{"formula": "KGaS2", "sg": "C2/c", "case": "(11-1) surface", "xc": "r2SCAN+rVV10", "surface energy σ [J/m²]": 0.52}
{"formula": "rhombohedral ordered W0.5Mo0.5O3", "sg": "R3", "xc": "hybrid DFT (HSE06)", "calculated smallest direct gap [eV]": 3.31}
{"formula": "cubic Co3Ge", "sg": "Pm-3m", "xc": "DFT (r2SCAN)", "largest atom-resolved magnetic moment [Bohr magnetons]": 1.68, "absolute value of the spin polarization at EF [%]": 48, "energy change from FM to the most stable non-FM ordering [meV per magnetic atom]": 11}
{"formula": "Cu3BeS4", "sg": "I-42m", "xc": "DFT (r2SCAN)", "volume [Å³ per atom]": 16.5}
{"formula": "cubic Gd3PS3", "sg": "Pm-3m", "xc": "hybrid DFT (HSE06)", "calculated electronic band gap [eV]": 0.99}
{"formula": "hexagonal NbSi2N4", "sg": "P63/mmc", "xc": "DFT (r2SCAN)", "theoretical density [g/cm3]": 4.50, "ΔE vs. competing phases [meV per atom]": 108, "atomization energy per atom [eV atom⁻¹]": 6.14}
{"formula": "hexagonal Y2NaSeS2", "sg": "P63/mmc", "xc": "DFT (r2SCAN)", "volume [Å³ per atom]": 23.2}
{"formula": "monoclinic Al3SiP2ON7", "sg": "Pm", "case": "(10-1) facet", "xc": "DFT (r2SCAN)", "surface energy σ [J/m²]": 1.37}
{"formula": "orthorhombic Si2CN4", "sg": "Aea2", "xc": "r2SCAN+rVV10", "total magnetic moment per atom [μB/atom]": 0.00}
{"formula": "cubic Nb2InBaO6", "sg": "Fm-3m", "case": "(110) facet", "xc": "DFT (r2SCAN)", "surface energy σ [J/m²]": 0.91}
{"formula": "monoclinic SnHfSe4", "sg": "P2/m", "xc": "HSE06+D3", "volume [Å³ per atom]": 24.4}
{"formula": "monoclinic FeSi3", "sg": "P21/m", "xc": "DFT (r2SCAN)", "shear elastic modulus [GPa]": 107, "E [GPa]": 261}
{"formula": "hexagonal Y3SrTe4", "sg": "P63mc", "xc": "r2SCAN+rVV10", "ΔHf [eV atom⁻¹]": -1.66}
{"formula": "tetragonal BeSrSbF", "sg": "P4/nmm", "xc": "DFT (r2SCAN)", "volume [Å³ per atom]": 20.1}
{"formula": "tetragonal BiSb (bismuth antimonide)", "sg": "I4mm", "xc": "r2SCAN+rVV10, from the Fermi surface", "mean plasma energy ħω_p [eV]": 1.68}
{"formula": "monoclinic Ti4BeZn3Cs8O16", "sg": "Pm", "xc": "DFT (r2SCAN)", "ΔHf [eV atom⁻¹]": -2.44}